Ba5 Bi1 Ge5 K1 O21 Zn3 (P2_1, #4)
functional: DFT (r2SCAN)
elastic shear modulus: 31 GPa
tensile modulus: 81 GPa

As4 Ca8 Cd3 Mg1 Te6 (P3m1, #156)
functional: r2SCAN+rVV10
elastic shear modulus: 31 GPa
tensile modulus: 76 GPa